| Formula | Space group | Method | Magnetic moment per atom [μB per atom] |
|---|---|---|---|
| SrCaCuS3 | Cmcm, No. 63 | r2SCAN meta-GGA | 0.00 |